Simulation summary

compound	case	functional	remark	result
substitutional N at the O site in amorphous InGaZnO4	O site originally coordinated by Ga (1.82 Å), Zn (2.01 Å) and In (2.11 Å), E_F at the CBM, referenced to ½N2 and ½O2	DFT-r2SCAN	a learned potential made the glass; not checked against measurements, and a related check on crystals missed; a single hole may be bound too weakly; one site in one model	ΔE_f (charge 0) 4.57 eV
Ru(CH3C(O)CHC(CH2)O)(acac) adsorbed on Ru(0001)	acac: acetylacetonate	optB88-vdW//rev-vdW-DF2	the same calculation in rev-vdW-DF2 missed its lab check	ΔE_form (ref. Ru(s), CH4(g), H2O(g), H2(g)) 8.16 eV
Al(CH3)3F on Mo(110)	-	optB88-vdW//rev-vdW-DF2	the same calculation in rev-vdW-DF2 missed its lab check; some starts fell apart, so it may be short-lived	ΔE_form (ref. Al(s), CH4(g), HF(g), H2(g)) -1.23 eV